Simulation summary

an O vacancy near the interface of monoclinic HfO2(001) on amorphous SiO2 (d = 0.8 Å from interface 2 into m-HfO2) was studied in TASK (remark: one site in one model; one charge is only metastable; the same calculation in HSE06 missed its lab check), where its E(-1/-2) − Ev, m-HfO2 equals 5.53 eV.
A Si atom (bonded to 3 C and Cl) of intact adsorbed SiMe3Cl on clean β-Ga2O3(010) surface (adsorbed at a surface density of 0.73 × 10¹⁴ per cm²) was studied in r2SCAN ΔSCF on r2SCAN+rVV10 geometries (remark: its lab check passed, but had no case like this; the surface is metastable, as it has a lower form; at best metastable, as a reacted form is lower), where its binding energy Eb of the silicon 2p3/2 level with respect to the vacuum level of the surface without adsorbates (calibrated to one measured line) equals 107.68 eV.